Compound, Symmetry, Case, Method, Relaxation volume of one Cu interstitial [Å³], Cu-induced change in net cell magnetic moment (one atom added) [Bohr magnetons]
scandium aluminum nitride (ScAl3N4), #8, Cu interstitial (Cu_i), r2SCAN, 16.6, 1